Computed values

At the r²SCAN+rVV10 level, S2 Sb2 Te1 [R-3m, rhombohedral] shows a volume of 27.0 Å³/atom.
According to r²SCAN+rVV10, ScZrBi [I4/mmm] has a volume of 24.0 Å³/atom.
According to DFT (r2SCAN), V3GaN [Cmcm] has a volume of 11.8 Å³/atom.
According to hybrid DFT (HSE06), Cd2 Cu1 Ga1 Te4 [I-42m, tetragonal] has a volume of 31.4 Å³/atom.